We ran HSE06 on r2SCAN geometries on rutile GeO2 (P42/mnm) with Cl on 2.08% of the O sites (1.5×10²¹ cm⁻³) (periodic array of neutral dopants, at the undoped r2SCAN lattice, no spin-orbit coupling) (remark: not checked against measurements) and found that its Fermi-surface band velocity as a fraction of the undoped band's, corrected for folding by the dopant superlattice is 1.03, its Fermi-surface spectral weight of the unfolded band is 93 %, its Cl contribution to the band at the Fermi level is 1.9 % and its projection of the pristine host band onto the atom the dopant replaces, at the Fermi surface is 0.9 %. When the band of the rock of CH3 bonded to N (the 2nd highest in wavenumber of 3 such; one mode per cell) at the reacting site after the step SiMe3* → SiMe2* + Me* (earlier: SiMe3(NMe2) dissociates at its bond to NMe2) on bare Al(111) surface (1.1 nm² cell) is calculated with rev-vdW-DF2 (remark: not checked against measurements; the product may have lower forms), the IR intensity per cell from the dynamic dipole normal to the surface is 0.7 km/mol. When the Si–N bond-breaking reaction in the etching of SiCN by aqueous OH⁻ with N(CH₃)₄⁺, modeled by the Si(CH₃)₃-NHSiH₃ cluster (3 further explicit waters, etchant at 1 mol/L, its parts already together, associative path) is calculated with r2SCAN-D4/SMD//B3LYP-D4 (remark: this method missed its lab check; the change with temperature is unreliable; ωB97M-V's Si-N barriers are far below those from measured etch rates), the log10(k_Eyring/s⁻¹) per bond at 80 °C with 1 mol/L pre-associated etchant is -1.4. We ran ωB97M-V/C-PCM//B3LYP-D4 on the aqueous cleavage of the Si-O bond of Si(OH)2-O in the ring Si(OH)2O(SiH2O)2 (a cluster model of strained SiO2) by HF2⁻ with NH4⁺ (3 further explicit waters, etchant at 1 mol/L, its parts already together, associative path) (remark: this method missed its lab check; the change with temperature is unreliable) and found that its log10(k_Eyring/s⁻¹) per bond at 80 °C with 1 mol/L pre-associated etchant is 2.3. When an unsupported 8-cation-layer HfO₂ (110) slab cleaved from the tetragonal P42/nmc phase (indexed on a 3.6 × 3.6 × 5.2 Å cell, bare) is calculated with r2SCAN+rVV10 (remark: this method missed its lab check; it may have no barrier to the lower form; only metastable), the cation layer 1–2 spacing change vs. bulk (layer 1 on the higher-E_vac side) is 3.4 %, the cation layer 2–3 spacing change vs. bulk (layer 1 on the higher-E_vac side) is 1.8 %, the cation layer 3–4 spacing change vs. bulk (layer 1 on the higher-E_vac side) is 0.9 %, the cation layer 4–5 spacing change vs. bulk (layer 1 on the higher-E_vac side) is 0.2 %, the cation layer 5–6 spacing change vs. bulk (layer 1 on the higher-E_vac side) is 1.2 % and the cation layer 6–7 spacing change vs. bulk (layer 1 on the higher-E_vac side) is 2.0 %. We ran harmonic transition-state theory on optB88-vdW//rev-vdW-DF2 on the reaction Hf(NH2)Cp2Cl* → Hf(NH2)Cp2* + Cl* on Hf/N-terminated HfN(100) (remark: the same calculation in rev-vdW-DF2 missed its lab check on barriers; a lower minimum than the products' lies just after the saddle) and found that its log10 of the site-normalized backward rate constant in s⁻¹ at unit coverages, 300 °C is 9.5. We ran ωB97X-D3(BJ) on gaseous As(NH2)(NHtBu)2⁺ (doublet, cation of: aminobis(tert-butylamino)arsine) and found that its E_ZPE is 8.311 eV. We ran PBEsol + spin-orbit coupling + Landauer transport on Ta at the Σ7 (321)[-111] symmetric tilt grain boundary in fcc Ir (substituting for Ir, 3.62 solute atoms per nm²) (remark: the same calculation in r2SCAN missed its lab check on pure metals' clean boundaries; may not be converged) and found that its additional specific resistance due to the solute is 0.121 fΩ m², its AR is 0.864 fΩ m², its mean probability of electron backscattering at the interface is 62.3 % and its Landauer conductance per unit cross-sectional area is 0.7209 ×10¹⁵ S/m². When La on Zr's site next to Nb on Zr's site in monoclinic ZrO2 (space group P21/c) (in its lowest form at each charge) is calculated with hybrid DFT (HSE06) (remark: the pair may not be bound; the supercell may bias an open shell's anisotropy; not checked against measurements), the thermodynamic transition level ε(-1/-2) relative to the valence band maximum at a hydrostatic volumetric strain of -1.5% is 4.751 eV, the thermodynamic transition level ε(-1/-2) relative to the valence band maximum at a hydrostatic volumetric strain of +1.5% is 4.605 eV, the ε(-1/-2) − E_VBM at +2% biaxial (001) strain is 4.506 eV, the Fermi level above EV at which the stable charge state changes between -1 and -2, at -1% strain under uniaxial stress along [100] is 4.724 eV and the Fermi level above EV at which the stable charge state changes between -1 and -2, at +1% strain under uniaxial stress along [100] is 4.615 eV. When gaseous Cr(CO)5(PF3) (name: pentacarbonyl(trifluorophosphine)chromium) is calculated with binary-encounter-Bethe (BEB) theory on Hartree-Fock orbitals with an ωB97M-V threshold (remark: not checked against measurements; its ionization threshold is unsure), the electron-impact TICS at 70 eV is 19.0 Å², the electron-impact TICS at 100 eV is 20.1 Å², the electron-impact TICS at 200 eV is 18.1 Å², the electron-impact TICS at 500 eV is 11.7 Å² and the electron-impact TICS at 1000 eV is 7.41 Å². We ran RPBE//rev-vdW-DF2 on the elementary step *HF → *F + *H on Rh(100) (remark: not checked against measurements) and found that its reaction energy with each species adsorbed separately is -0.19 eV. When an O atom (bonded to 2 Ga and 1 Zn; 3.25 Å from the defect) at interstitial H (charge +1; as a hydroxyl; nearest metals Ga at 2.5 Å, Ga at 2.6 Å, Ga at 3.1 Å, Ga at 3.4 Å and Ga at 3.5 Å) in amorphous Ga-Zn oxide (Ga:Zn = 5:1) is calculated with HSE06 on r2SCAN geometries (remark: such values missed their lab check; a learned potential made the glass; the sign means little, as η is near 1), the ¹⁷O quadrupolar coupling constant C_Q is 5.37 MHz. We ran PW6B95-D3(BJ)//ωB97X-D3(BJ) on the gas-phase oxygen transfer NbHCp2 + N2O → NbH(O)Cp2 + N2 (remark: the same calculation in ωB97M-V missed its lab check on transition metals' reaction enthalpies) and found that its ΔH_rxn at 298 K is -401.0 kJ/mol. We ran r2SCAN on r2SCAN+rVV10 geometries on the reaction B-C + CH3OH → B-OCH3 + H-C of one molecule with one B-C bond in amorphous SiBCN with 8% H (modelled as Si28B24N54C8H10) (at one 1.55 Å bond picked as typical, with the attacked B bonded to 2 N and 1 C, and the leaving C to 2 B and 2 Si at angles of 99°, 111° and 118° to the bond) (remark: the same calculation in r2SCAN+rVV10 missed its lab check on reaction energies; the glass is a bond-switching model; this glass's gap and easiest reactions may be those of defects) and found that its E(product) − E(empty glass) − E(free molecule) is 0.36 eV. We ran r2SCAN ΔSCF on the Li–Li complex (Liᵢ–Li_Ga) in monoclinic gallium oxide (charge -1, on the Ga site with 6 O at 1.94 to 2.08 Å, atom: Li with 4 O at 1.80 to 1.99 Å, 1 Li at 2.16 Å and 1 Ga at 2.33 Å, part of the defect) (remark: such values missed their lab check, which had only other elements) and found that its Li 1s core-level binding energy shift relative to substitutional Li on the Ga site in charge state -2 is 0.56 eV, its initial-state term of ΔEB(Li 1s) (reference: Li on the Ga site, defect charge -2) is 0.98 eV and its core-hole screening contribution to the Li 1s binding-energy shift with respect to substitutional Li_Ga with charge -2 is -0.42 eV. We ran LAK ΔSCF on r2SCAN geometries on an O atom (neighbours In at 2.08 Å (which has 5 O), In at 2.18 Å (5 O), In at 2.27 Å (4 O), In at 2.35 Å (5 O); 2.91 Å from the defect) at an O vacancy holding two H (charge 0; as two H on metals; the missing O was bonded to 2 In and 1 Ga; nearest metals In at 1.8 Å, In at 2.1 Å, Ga at 2.9 Å, In at 3.2 Å and In at 3.5 Å) in amorphous mixed oxide of indium, gallium and zinc in the atomic proportions 10:1:1 (remark: not checked against measurements; a learned potential made the glass) and found that its O 1s core-level shift (CLS) from the mean O binding energy in the pristine film is 0.03 eV. When Sn substituting for Zn near the a-Al₂O₃/a-InGaZn₄O₇ interface (2.7 Å into the amorphous InGaZn4O7 from interface 2, at a site bonded to 4 O) is calculated with hybrid DFT (HSE06) (remark: one site in one model; one charge is only metastable; the glass itself may hold the carrier; this method missed its lab check; includes rebonding), the vertical charge transition level above the VBM of amorphous InGaZn₄O₇ (charge +1 → +2) is 0.45 eV, the ionic relaxation energy in charge state +2 after a vertical transition from charge state +1 is 2.69 eV and the ΔQ (+2/+1) is 19.3 amu^½ Å. We ran hybrid DFT (HSE06) on Be on B's site next to a vacancy of B in h-BN (space group P63/mmc) (at the measured lattice, charge -1, spin 1/2, about C1 symmetry, nucleus: Be with 3 N at 1.58 to 1.75 Å, part of the defect, 2.77 Å from the atom with the most spin) and found that its principal hyperfine value of Be-9, smallest in magnitude is 0.34 MHz, its middle in absolute value of the three ⁹Be principal hyperfine couplings is 0.75 MHz and its largest in absolute value of the three ⁹Be principal hyperfine couplings is -0.83 MHz. We ran DFT (PBEsol) on the band of the rock of NH2 bonded to two Si (one mode per cell) at the reacting site before the step N-MoF5* + N2H4 → N-MoF4(NHNH2)* + HF (earlier: MoF6 binds at N-H and loses F as HF; one surface proton had also moved) on β-Si₃N₄(0001) with 6.0 NH₂/nm² and 6.0 NH/nm² (1.5 nm² cell) (remark: not checked against measurements; rough, from few k-points) and found that its IR band intensity per simulation cell (sum over both field directions parallel to the surface) is 34 km/mol. We ran r2SCAN+rVV10 on a free-standing (001) film of 6 cation layers cut from monoclinic (P21/c) HfO2 (2×1 cell, bare, doped with 2 Al for Hf and 1 O vacancy per 53 Å² cell, dopants in the outermost cation layer) (remark: not checked against measurements) and found that its dopant-induced mean bond-vector change of cation layer 1 (layers counted from the face near the dopants) is 0.68 Å, its dopant-induced mean bond-vector change of cation layer 2 (layers counted from the face near the dopants) is 0.15 Å, its dopant-induced mean bond-vector change of cation layer 3 (layers counted from the face near the dopants) is 0.05 Å, its dopant-induced mean bond-vector change of cation layer 4 (layers counted from the face near the dopants) is 0.02 Å, its dopant-induced mean bond-vector change of cation layer 5 (layers counted from the face near the dopants) is 0.01 Å and its dopant-induced mean bond-vector change of cation layer 6 (layers counted from the face near the dopants) is 0.00 Å. When an ordered monolayer of the thiol C18H38S (R-SH → RS* + ½ H2, R = octadecyl) on pristine Ta(110) (4.35 molecules per nm², 1 per cell) is calculated with rev-vdW-DF2 (remark: not checked against measurements), the ΔE_rxn per molecule (vs uncoated surface + gas, negative if favourable) is -4.21 eV, the areal reaction energy ΔE/A (uncoated surface and gas as reference, ΔE < 0 favorable) is -18.3 eV/nm² and the φ (uncoated substrate) is 5.04 eV. When the etch step F(g) → F (on the site's own C), with the surface's C-C parted (the first reaction of F• near the C-C back bond of (*C)2(*CF)CF) on diamond(100)-(2×1), with one F on each dimer atom (1.01 nm² cell) is calculated with r2SCAN+rVV10, the Bader charge of the reacting C at the TS is 0.77 e and the Bader charge of the reacting F at the TS is -0.44 e. When the Re_3 cluster on the clean wurtzite ZnO(101̄0) surface (lowest flat-lying form) is calculated with r2SCAN+rVV10 (remark: the flat form may be barely stable, or a saddle), the min. d(Re–Re), intracluster is 2.20 Å, the closest contact with a surface O atom is 1.98 Å, the net atomic charge summed over the cluster, Bader method is 0.61 e, the net Hirshfeld spin moment of the cluster is 3.0 μ_B and the metal–support adhesion energy of the whole cluster, with the free cluster held in its adsorbed shape (positive if bound) is 6.16 eV. We ran PBEsol on r2SCAN geometries on an Mo atom dissolved interstitially in amorphous Ga₂O₃ (mean over cells' lowest sites) (remark: not checked against measurements; a learned potential made the glass; charge or spin leaves the guest in some cells; this method may prefer other sites; an electronic state is unsure; a charge between them is left out, as it didn't stay on the guest; inside a band) and found that its (+3/0) defect level above the top of the valence band is 2.20 eV. We ran PBEsol on r2SCAN geometries on Ca on Al's site in Ru2Al3 (space group I4/mmm) (the lowest of the inequivalent sites) (remark: not checked against measurements) and found that its Ca impurity formation energy, referenced to bulk Ca and bulk Al is 2.84 eV. When the ligand transfer Cl* + Hacnac → acnac* + HCl (acnac = 4-iminopent-2-en-2-olate), which hands acnac to a top Mg atom (originally bonded to 5 Cl) on MgCl₂ (101̄4) surface (1.56 nm² cell) is calculated with rev-vdW-DF2//r2SCAN+rVV10 (remark: r2SCAN+rVV10 missed its lab check on barriers; the product has a lower form), the highest overall barrier between any state and a later state, with the desorption step counted is 1.96 eV. We ran r2SCAN+rVV10 on Br/Si(111), coverage 11.7 Br nm⁻², adsorbed on the clean 2×2 adatom/rest-atom reconstruction (1.53 nm² cell) (remark: a rebuilt layer, which a real surface needn't reach; this coverage is unstable against its neighbours, or a lower structure was missed) and found that its q_Si from Bader analysis before modification, averaged over surface Si that will bond to 1 added Br is 0.04 e, its mean Si–Si back-bond length before modification, for back bonds that stay intact, surface Si bonded to 1 of the added Br is 2.389 Å and its ⟨d(Si–Si)⟩ of the intact back bonds after modification for surface Si bonded to 1 of the added Br atoms is 2.357 Å. We ran TASK on O interstitial near the amorphous ZrO₂/amorphous Al₂O₃ interface (5.1 Å into the amorphous Al2O3 from interface 2, bonded to 2 O at charge +2, bonded to 3 Al at charge -2) (remark: one site in one model; the defect moves or rebonds away from this site; not converged with the cell's size; the same calculation in HSE06 missed its lab check) and found that its (0/-2) charge transition level above the a-ZrO₂ VBM is 1.17 eV. When the reaction [Ce(H₂O)₈]³⁺ + C₄H₅NO₄²⁻ ⇌ [Ce(C₄H₅NO₄)(H₂O)₆]⁺ + 2 H₂O in aqueous solution (ligand, in any protonation state: L-aspartate) is calculated with LC-ωPBE-D3(BJ)/SMD//B3LYP-D4 with no outer waters (remark: the same calculation in ωB97M-V/SMD missed its lab check; the method's mean absolute error on like measurements is 10.4 log units), the lg K for complex formation at 25 °C is 17.4. When the vacancy–Hf complex (V_Al–Hf_Al) in w-aluminum nitride (charge +1, spin 3/2, about Cs symmetry, nucleus: Al with 4 N at 1.87 to 1.89 Å, 1.89 Å from the atom with the most spin, mean of 2 alike) is calculated with DD-PBE0 on HSE06 geometries (remark: the ground state is unsure; the isotropic part lacks core polarization), the a_iso(²⁷Al) is -8.40 MHz and the ²⁷Al dipolar hyperfine coupling b (A∥ = a_iso + 2b) is 0.47 MHz. We ran r2SCAN ΔSCF on r2SCAN+rVV10 geometries on a C atom (bonded to 3 H and Si; one of 2 alike) of intact adsorbed SiMe2(NMe2)2 on clean Cu₂O(111) slab (coverage 0.81 per nm²) (remark: not checked against measurements; another termination may be more stable; the surface is metastable, as it has a lower form) and found that its C 1s CLS (ref.: C bonded to 3 H and 1 Si in BDMADMS gas) is 0.13 eV, its C 1s core-level shift in the initial-state approximation, referenced to C bonded to 3 H and Si in gaseous Me2Si(NMe2)2 is 1.37 eV and its core-hole screening component of the C 1s XPS chemical shift (relative to C with 3 H and one Si as bonded neighbors in SiMe2(NMe2)2 vapor) is -1.24 eV. We ran r2SCAN+rVV10 on one NH3 molecule in glassy SiO_x at x = 1.75 (Si₄₀O₇₀ structural model) (at one cell's lowest site, centred 2.49 Å from the nearest atom of the undisturbed glass, closest contact H to O 2.21 Å, at rest) (remark: the glass is a bond-switching model) and found that its highest harmonic frequency from the guest-only partial Hessian is 3550 cm-1, its 2nd highest guest harmonic frequency in the frozen-host approximation is 3520 cm-1, its 3rd highest harmonic vibrational wavenumber of the guest in the rigid glass is 3420 cm-1, its 4th highest harmonic frequency of the guest (host atoms fixed) is 1630 cm-1, its 5th highest harmonic frequency of the guest (host atoms fixed) is 1620 cm-1 and its 6th highest harmonic frequency of the guest (host atoms fixed) is 1210 cm-1.